With DFT-PBEsol, we obtain for a 3-atom Bi cluster on bare β-Si3N4(0001) (lowest form found, unreacted with the surface) (remark: the same calculation in r2SCAN+rVV10 missed its lab check; the surface is metastable, as it has a lower form) a −E_form per atom of the adsorbed cluster, relative to isolated adatoms (positive = stable) of 0.77 eV, a dissociation energy for loss of one atom as an isolated adatom of 1.07 eV and an average binding energy per atom of the supported cluster, free-atom reference (positive = bound) of 3.85 eV.